Within DFT-HSE06, a near-interface O vacancy with incorporated NH in model 2 of the a-SiO2/a-InGaZnO4 stack (a-InGaZnO4 side of interface 1, d = 1.2 Å) (remark: one site in one model; the defect moves or rebonds away from this site; a nearby site is lower; a lower structure may be missing; not checked against measurements) is found to have a binding energy (positive if bound) relative to a free NH radical (Fermi level at the VBM of amorphous InGaZnO4) of -0.07 eV, a binding energy (positive if bound) relative to a free NH radical (Fermi level at mid-gap of amorphous InGaZnO4) of 2.09 eV and a binding energy (positive if bound) relative to a free NH radical (Fermi level at the CBM of amorphous InGaZnO4) of 4.72 eV.
Within DFT-HSE06, an O-vacancy defect with NH added, near the a-Al2O3/a-InGaZnO4 heterointerface (a-InGaZnO4 side of interface 2, d = 0.7 Å) (remark: one site in one model; not checked against measurements) is found to have a binding energy (positive if bound) relative to a free NH radical (charge +1 before and after) of 4.55 eV and a binding energy (positive if bound) relative to a free NH radical (charge 0 before and after) of 5.65 eV.